Computed values

We ran TASK on near-interface W_Hf in an a-HfO₂/a-SiO₂ stack (interface 2, depth 0.3 Å into a-HfO₂, 7 oxygen neighbors) (remark: one site in one model; a metastable level in HSE06; includes a wider rearrangement of the stack; not converged with the cell's size; the same calculation in HSE06 missed its lab check) and found that its 0/-2 trap level above the valence band edge of amorphous HfO₂ is 3.64 eV.
We ran TASK on V_O with added H near the a-HfO₂/a-Al₂O₃ interface (at a depth of 0.1 Å in amorphous Al₂O₃ from interface 1) (remark: one site in one model; a metastable level in HSE06; the passivant doesn't stay bonded at the defect; a nearby site is lower; a lower state of another sort isn't counted; includes a wider rearrangement of the stack; the same calculation in HSE06 missed its lab check) and found that its +2/+1 trap level above the valence band edge of amorphous HfO₂ is 1.20 eV.